With BEEF-vdW, we obtain for Ba5CaMg4 [P4/mmm] a calculated energy gap of 0.00 eV. With r²SCAN50, we obtain for a neutral Pd vacancy (6-fold site) in Pd3ZnO6 [Cmmm] (40-atom cell) (remark: doubtful) a calculated largest eigenvalue gap in the neighborhood of the Fermi level of 3.841 eV.